Calculations on Sc2Y2As2BiSb [Pm] with SCAN+rVV10 (remark: doubtful: it includes the strain energy of another functional's geometry) yield an enthalpy of mixing ΔH_mix from the R3m end members ScYAsSb and ScYAsBi of 1.042 meV per atom.

Calculations on Sc4Y4As4Bi3Sb [R3m] with HSE06 hybrid DFT yield an enthalpy of mixing ΔH_mix from the R3m end members ScYAsSb and ScYAsBi of 0.901 meV per atom.